First-principles data

Formula & Theory & Remark & Near-Fermi-level density of states (DOS, window half-width ≈ 0.2 eV) [states/eV per atom] \\
\hline
alpha-O3Ti2 & RPBE & doubtful & 0.454 \\